Calculated properties

monoclinic Ag4 Au1 In1 (C2/m, no. 12) by DFT (r2SCAN) => unscreened plasma frequency 7.93 eV, vF,rms 12.6 ×10⁵ m/s, ρ0 × λ 10.2 ×10⁻¹⁶ Ω m², plasma frequency along the direction where it is lowest 7.75 eV, maximum plasma energy ħω_p 8.17 eV, ρ × λ (best axis) 9.94 ×10⁻¹⁶ Ω m²